Calculated properties

an isolated O adatom on W(100) was studied in RPBE (remark: the same calculation in r2SCAN+rVV10 missed its lab check on barriers), where its activation energy for adatom hopping along the easiest direction equals 0.515 eV and its surface migration energy by the hopping mechanism, second easiest direction equals 0.570 eV.
[V(C₅H₇O₂)(H₂O)₄]²⁺ in aqueous solution (octahedral, triplet, ligand bound by 2 carbonyl O; ligand, in any protonation state: acetylacetonate) was studied in B3LYP-D4/C-PCM with no outer waters, where its O–H bond length for the most positively charged H equals 0.972 angstrom, its zero-point vibrational energy (ZPVE) equals 555.3 kJ/mol and its coordination number of vanadium equals 6.